isolated Bi adatom on W(211) by transition-state theory on PBEsol (remark: the same calculation in r2SCAN+rVV10 missed its lab check on barriers) -> hopping rate per path in the second easiest direction at 25 °C 1.1e-11 s⁻¹, hopping rate per path in the second easiest direction at 100 °C 4.7e-07 s⁻¹, hopping rate per path in the second easiest direction at 250 °C 0.089 s⁻¹, hopping rate per path in the second easiest direction at 400 °C 74 s⁻¹